Computed values

Cd-doped AlAs (F-43m, 6.25% of Al sites substituted, 1.4×10²¹ cm⁻³), periodic dopants in charge state q = 0, undoped lattice parameters from r2SCAN, w/o SOC
functional: r2SCAN
remark: the same calculation in HSE06 missed its lab check
theoretical doping-induced change in the separation of the host-like conduction and valence band edges: -0.093 eV

Mo_Zn-doped MgZnO2 (Pmc2_1, 3.12% of Zn sites, 6.6×10^20 cm^-3), ordered alloy, periodic array of neutral dopants, at the undoped r2SCAN lattice, site symmetry 1, no spin-orbit coupling
functional: r2SCAN
remark: the same calculation in HSE06 missed its lab check; another form is close in energy, and other methods may prefer it
theoretical doping-induced change in the separation of the host-like conduction and valence band edges: -0.074 eV

tellurium-doped InSb (F-43m) with a dopant concentration of 4.5×10²⁰ atoms/cm³ (3.12% of the antimony replaced), neutral dopants in a periodic supercell, lattice constants fixed at the undoped r2SCAN+rVV10 values, without SOC
functional: TASK on r2SCAN geometries
remark: the same calculation in HSE06 missed its lab check
theoretical doping-induced change in the separation of the host-like conduction and valence band edges: -0.004 eV

P-4m2 InAlP2 doped with 1.4×10^21 cm^-3 C on P sites (6.25% substitution), ordered alloy supercell, periodic charge-neutral doping, pristine r2SCAN lattice constants, SOC not included
functional: LAK on r2SCAN geometries
remark: the same calculation in HSE06 missed its lab check
theoretical doping-induced change in the separation of the host-like conduction and valence band edges: -0.018 eV

Mg-doped SiGe (F-43m, 6.25% of Ge sites substituted, 1.5×10²¹ cm⁻³), ordered alloy supercell, periodic charge-neutral doping, pristine r2SCAN lattice constants, SOC not included
functional: LAK on r2SCAN geometries
remark: the same calculation in HSE06 missed its lab check
theoretical doping-induced change in the separation of the host-like conduction and valence band edges: -0.296 eV

nitrogen-doped ZnSe (F-43m) with a dopant concentration of 3.4×10²⁰ atoms/cm³ (1.56% of the selenium replaced), periodic dopants in charge state q = 0, undoped lattice parameters from r2SCAN, w/o SOC
functional: LAK on r2SCAN geometries
remark: the same calculation in HSE06 missed its lab check
theoretical doping-induced change in the separation of the host-like conduction and valence band edges: -0.092 eV

hexagonal 2H-WS2 (P63/mmc) with S sites 2.08% occupied by I (7.7×10²⁰ dopants/cm³), ordered uncharged dopants in a bulk layered crystal, r2SCAN+rVV10-optimized lattice of the undoped material, spin-orbit effects ignored
functional: r2SCAN on r2SCAN+rVV10 geometries
remark: not checked against measurements; its carriers are neither clearly free nor bound
theoretical doping-induced change in the separation of the host-like conduction and valence band edges: -0.083 eV